Computed values

optB86b-vdW on r²SCAN geometries predicts that Hf diffusing by the vacancy mechanism in cubic NiAl (Pm-3m, cubic) (from substitutional Hf on the Ni sublattice plus an Ni vacancy, the most stable pair having Hf on an Al site) (remark: not checked against measurements; an upper bound; activation energies built on it missed their lab check) has a migration barrier in all three dimensions of 2.47 eV and a maximum saddle-point energy of the dopant-moving jumps, with the lowest dopant–vacancy pair as zero of 1.08 eV.